Within ωB97M-V//ωB97X-D3(BJ), homolytic cleavage of the Sn–I bond in gaseous SnI (remark: not checked against measurements; an atom's spin-orbit lowering may be too small) is found to have a BDE(0 K) of 2.66 eV. Within r2SCAN + SOC, TlTe (space group I4/mcm, tetragonal) (after r2SCAN structural relaxation) (remark: without dispersion, so weakly bound layers or chains may lie too far apart) is found to have a ballistic-limit conductance per cross-sectional area, current crossing the (001) plane of 0.201 ×10¹⁵ S/m², a ballistic-limit conductance per cross-sectional area, current crossing the (100) plane of 0.0675 ×10¹⁵ S/m², a ballistic-limit conductance per cross-sectional area, current crossing the (110) plane of 0.0651 ×10¹⁵ S/m², a ballistic-limit conductance per cross-sectional area, current crossing the (101) plane of 0.185 ×10¹⁵ S/m² and a ballistic-limit conductance per cross-sectional area, current crossing the (111) plane of 0.174 ×10¹⁵ S/m². Within rev-vdW-DF2, the sublimation Zn2(C5Me5)2(s) → Zn2(C5Me5)2(g) (molecular solid crystallizing in P$\bar{1}$, primitive cell containing 2 formula units) (remark: this method missed its lab check on differences between like compounds; probably too high, as the crystal has no thermal expansion or disorder; a very soft mode may overstate the entropy and pressure) is found to have a solid-to-vapor entropy change at 1 bar and 298 K of 256 J/(mol K). Within r2SCAN with a full core hole, an O atom (neighbours Ga at 1.84 Å (which has 4 O), Ga at 1.85 Å (4 O), In at 2.12 Å (6 O)) in amorphous In-Ga oxide (In:Ga = 1:1) (defect-free, quenched sample 1, 1 eV broadening, energy scale calibrated to ZnO's measured peak) (remark: such values missed their lab check; a learned potential made the glass) is found to have an O K-edge onset energy (σ = 0.25 Mb) of 532.34 eV, a center of gravity of the O K-edge absorption from 528 to 548 eV of 539.00 eV, a photon energy of the 1st of 3 absorption maxima at the oxygen K edge of 534.0 eV, an O K-edge NEXAFS peak energy (2nd peak out of 3) of 536.4 eV and an O K-edge XANES peak position (peak 3 of 3) of 538.7 eV. Within HSE06 + Boltzmann transport with a constant relaxation time, anyuiite (Pb$_2$Au) (after r2SCAN structural relaxation) (remark: the same calculation in r2SCAN missed its lab check on Hall coefficients for a constant mean free path) is found to have a low-field Hall coefficient R$_0$ for H ∥ a at T = 295 K of -1.35 ×10⁻¹⁰ m³/C, an ordinary Hall coefficient R$_0$ in the low-field limit (T = 295 K, H ∥ c, negative for electrons) of 1.40 ×10⁻¹⁰ m³/C and a direction-averaged initial slope dρ_H/dB of the ordinary Hall resistivity at 295 K (negative if electron-like) of -0.433 ×10⁻¹⁰ m³/C. the gas-phase reaction SbH2(NiPr2) → SbH2(NHiPr) + propene was studied in transition-state theory on r2SCAN-D4//PBE0-D3(BJ) (remark: not checked against measurements), where its log10 of the high-pressure-limit rate constant in s⁻¹ at 200 °C equals -14.4, its log10 of the high-pressure-limit rate constant in s⁻¹ at 300 °C equals -9.5 and its log10 of the high-pressure-limit rate constant in s⁻¹ at 400 °C equals -6.1. gas-phase MnO(OH) fragmentation yielding MnO and OH was studied in ωB97M-V//ωB97X-D3(BJ) (remark: not checked against measurements; spin-contaminated), where its BDE(0 K) equals 3.75 eV. Within RPBE//rev-vdW-DF2, the CH$_3$CH* fragmentation step giving CH$_3$* + CH* on an Al$_3$Sc(111) slab with an Al/Sc mixed termination (remark: not checked against measurements) is found to have a surface reaction energy ΔE, each adsorbate in its own cell of 0.67 eV. Within r2SCAN meta-GGA, an O atom (bonded to 4 Zn; to 3 Zn without the defect; 3.79 Å from the defect) at interstitial H (charge +1; as a hydroxyl; nearest metals Zn at 2.4 Å, Zn at 2.5 Å, Zn at 2.6 Å, In at 2.7 Å and Zn at 2.8 Å) in amorphous In-Zn-O with In:Zn = 1:3 (remark: not checked against measurements; a learned potential made the glass; includes a lasting rearrangement of the glass; without the cell's charged background, about 0.2 eV higher per unit of positive charge; with the core hole its sign may differ) is found to have an initial-state O 1s core-level shift (CLS) from the mean O binding energy in the defect-free film of 0.18 eV and an O 1s BE shift (initial state only, same atom, defective minus pristine) of 0.60 eV. A manganese dopant on a germanium site in alpha-GeTe (space group R3m, rhombohedral) was studied in r2SCAN+rVV10, where its number of unpaired electrons (q = 0) equals 5 and its Mn site-projected magnetic moment inside the PAW augmentation sphere, defect charge 0 equals 4.37 μB. Within ωB97X-D3(BJ), gaseous MoCl2(CO)2⁻ (doublet, anion of: dicarbonyldichloromolybdenum) is found to have a Hirshfeld charge of the molybdenum atom of 0.35 e, a charge on each chlorine atom by Hirshfeld partitioning of -0.39 e, a sum of the C and O Hirshfeld charges in each carbonyl ligand of -0.29 e, a spin population (Hirshfeld) of the molybdenum atom of 0.73, a Hirshfeld atomic spin population of each Cl of 0.06 and a Hirshfeld spin population per carbonyl ligand of 0.08. Within transition-state theory on r2SCAN+rVV10, the reaction Mo(CO)6 → Mo(CO)5* + CO* at a full inhibitor layer of acetylacetone (enol) (bound by Hacac → C5H7O2* + ½ H2; 2.7 per nm²) on bare tungsten(110) (cell footprint 1.48 nm², gas pressure set to 10 Pa) (remark: not checked against measurements; from a constrained structure, not a true saddle; other bonds change too; the inhibitors move aside, over an unknown barrier; the top may be a constrained point on the way into the layer; with estimated vibrations) is found to have an Arrhenius activation energy of the reaction from the adsorbed state at 250 °C of 1.66 eV, a log10 of the frequency factor for reaction of the adsorbed molecule in s⁻¹ at 250 °C of 10.4, a log10 of the rate constant from the adsorbed state in s⁻¹ at 250 °C of -5.6, a log k$_b$ (base 10, backward reaction, s⁻¹) at 250 °C of 0.0 and a log10 of the site-normalized forward reaction rate in s⁻¹ at 250 °C, treating the reaction as irreversible of -14.8. Within rev-vdW-DF2//r2SCAN+rVV10, the reaction Cl(g) → Cl(surface) on TiN(111), with a full layer of O in the places of the next N, after adsorbing 6.5 Cl per nm² (0.93 nm² supercell) (remark: not checked against measurements; a rebuilt layer, which a real surface needn't reach) is found to have an avg. reaction energy, zero to current coverage of -2.89 eV. Within r2SCAN meta-GGA, MgO (space group Fm$\bar{3}$m, cubic) (under (001)[100] shear, all other stress components relaxed) is found to have a relative change in shear-plane spacing at 21% shear strain of 5.6 %, a relative change in shear-plane spacing at 24.5% shear strain of 9.2 %, a relative change in shear-plane spacing at 26.2% shear strain of 11.5 % and a relative change in shear-plane spacing at 28% shear strain of 14.1 %. An yttrium dopant on a boron site in BN (space group F$\bar{4}$3m, cubic) (electrically neutral) was studied in HSE06 (partly with r2SCAN force constants) + T-matrix and Boltzmann transport (remark: the same calculation in r2SCAN missed its lab check; from a small supercell, whose images affect the defect strongly), where its lattice thermal conductivity (LTC) with 1 × 10^17 defects/cm^3 at T = 300 K equals 898 W/mK, its lattice thermal conductivity at 300 K for a defect concentration of 1 × 10¹⁸ cm⁻³ equals 857 W/mK, its lattice heat conductivity for 1 × 10¹⁹ defects per cubic centimeter at 300 K equals 676 W/mK, its lattice thermal conductivity at 300 K for a defect concentration of 1 × 10²⁰ cm⁻³ equals 286 W/mK and its κ$_L$ at 300 K with 1 × 10²¹ defects/cm³ equals 67.8 W/mK. Within r2SCAN meta-GGA, an O atom (bonded to 3 In; 3.53 Å from the defect) at an O vacancy holding two H (charge 0; as two H on metals; the missing O was bonded to 3 In and 1 Zn; nearest metals In at 2.0 Å, In at 2.2 Å, In at 2.3 Å, Zn at 3.1 Å and Ga at 3.6 Å) in amorphous mixed oxide of indium, gallium and zinc in the atomic proportions 2:1:1 (remark: such values missed their lab check; a learned potential made the glass) is found to have a nuclear quadrupole coupling constant C_Q of ¹⁷O of 3.29 MHz and a η$_Q$ of 0.45. The reaction Hf(OtBu)4 → Hf(OtBu)3* + OtBu* (Hf(OtBu)4 = tetrakis(tert-butoxo)hafnium) at a full inhibitor layer of butanethiol (bound by BuSH → C4H9S* + ½ H2; 6.1 per nm²) on bare copper(111) (cell footprint 1.48 nm², gas pressure set to 10 Pa) was studied in transition-state theory on rev-vdW-DF2//r2SCAN+rVV10 (remark: not checked against measurements; a higher saddle may lie on the way; a surface atom is drawn up, over an unknown barrier; an inhibitor lifts off the surface, over an unknown barrier; an unconfirmed saddle; includes a rearrangement of the surface; the inhibitors move aside, over an unknown barrier; with estimated vibrations), where its Arrhenius activation energy of the reaction from the adsorbed state at 250 °C equals 2.35 eV, its log10 of the rate constant from the adsorbed state in s⁻¹ at 250 °C equals -10.0 and its log10 of the site-normalized forward reaction rate in s⁻¹ at 250 °C, treating the reaction as irreversible equals -23.0. The reaction C5H7O2* + H2O → Hacac + OH* at a full inhibitor layer of acetylacetone (enol) (bound by Hacac + OH* → C5H7O2* + H2O; 2.8 per nm²) on OH-covered Cu$_2$O(100) (5.6 bridging OH per nm²), a model for native Cu oxide (surface cell area 1.43 nm²) was studied in rev-vdW-DF2//r2SCAN+rVV10 (remark: r2SCAN+rVV10 missed its lab check on layers' densities and losses), where its reaction energy from the separated reactants to the adsorbed products equals -0.41 eV, its reaction energy from the separated reactants to the separated products equals 0.22 eV and its desorption energy E$_{des}$ of the gas-phase product equals 0.64 eV. An oxygen interstitial in W$_5$Si$_3$ (space group I4/mcm, tetragonal) was studied in PBEsol + defect scattering theory (remark: not checked against measurements; spin-orbit coupling would change it), where its direction-averaged residual resistivity per atomic percent in the dilute limit equals 25.0 μΩ cm per at.%. A substitutional palladium atom in Si (minimum-energy configuration at every charge state) was studied in r2SCAN meta-GGA (remark: the spin is unsure), where its relaxation volume ΔV$_{rel}$ of the 0 charge state equals -1.7 Å^3, its min. slope of formation energy vs. (001) biaxial tensile strain across orientational variants of the defect, charge 0 equals -67 meV/%, its upper bound over defect orientations of the formation energy change per unit tensile biaxial strain in the (001) plane, defect charge 0 equals 173 meV/%, its strain derivative of the defect formation energy for uniaxial stress along [110] (tensile strain positive), charge state 0, minimum over defect orientations equals -31 meV/% and its maximum ∂E$_{form}$/∂ε over orientations, uniaxial tension along [110] with lateral relaxation, charge state 0 equals 81 meV/%. Within ωB97M-V//ωB97X-D3(BJ), the gas-phase reaction AsH(CF$_3$)⁻ → As(CF$_3$)⁻ + H (remark: not checked against measurements) is found to have a dissociation energy at 0 K of 3.10 eV. Within harmonic transition-state theory on r2SCAN+rVV10//rev-vdW-DF2, the reaction AlHCl* → AlH* + Cl* on Al/Co-terminated CoAl(110) (remark: the same calculation in rev-vdW-DF2 missed its lab check on barriers; the slab's lower magnetic state isn't used) is found to have a log10 of the forward rate constant in s⁻¹ at 200 °C of 0.5, a log10 of the forward rate constant in s⁻¹ at 300 °C of 2.6, a log10 of the forward rate constant in s⁻¹ at 400 °C of 4.0 and a log10 of the reverse rate coefficient in s⁻¹ per surface site at 300 °C, for unit coverages of the reacting species of 8.7. SiMe3(NMe2) adsorbed on amorphous InGaZnO4 with 6.9 OH per nm² (coverage 0.86 per nm², intact) was studied in r2SCAN+rVV10 (remark: one small patch, and a learned potential made the glass; the surface is metastable, as it has a lower form), where its shortest O-H···N hydrogen bond length, from surface H to acceptor N equals 1.64 Å, its largest change in Si-N bond length on adsorption equals 0.041 Å, its largest change in C-N bond length on adsorption equals 0.019 Å and its largest change in Si-C bond length on adsorption equals -0.012 Å. Within r2SCAN + SOC, fcc La (after r2SCAN structural relaxation) (remark: the structure isn't fully relaxed; the lattice has imaginary phonons at 295 K in one or more functionals) is found to have a Fermi velocity averaged over the Fermi surface of 4.77 ×10⁵ m/s.